DFT (LDA) predicts that the USbS (100) surface in P4/nmm, No. 129 (film thickness 10.0 Å) (remark: doubtful: it includes the strain energy of another functional's geometry) has an E_surf of 0.89 J/m^2.
DFT-PBEsol gives the VMo2B2 (101) surface in P4/mbm, No. 127 (film thickness 6.9 Å) an E_surf of 3.89 J/m^2.
DFT-PBEsol gives the Mg2TaN3 (100) surface in Cmc21, No. 36 (film thickness 10.1 Å) an E_surf of 1.27 J/m^2.
DFT-PBEsol predicts that the (11-20) surface of MgSn4Te5 in R-3m (8.8 Å film) has an E_surf of 0.30 J/m^2.
DFT (r2SCAN) gives the Zr5In3 (110) surface in Fmmm, No. 69 (film thickness 10.2 Å) an E_surf of 1.43 J/m^2.
hybrid DFT (HSE06) predicts that the Sc6SiSe5 (010) surface in C2/m, No. 12 (film thickness 11.5 Å) (remark: doubtful: it includes the strain energy of another functional's geometry) has an E_surf of 0.83 J/m^2.
DFT (r2SCAN) predicts that the LaCoN3 (100) surface in P-1, No. 2 (film thickness 4.0 Å) has an E_surf of 0.62 J/m^2.
hybrid DFT (HSE06) predicts that the W2Mo (101) surface in I4/mmm, No. 139 (film thickness 11.9 Å) (remark: doubtful: it includes the strain energy of another functional's geometry) has an E_surf of 4.09 J/m^2.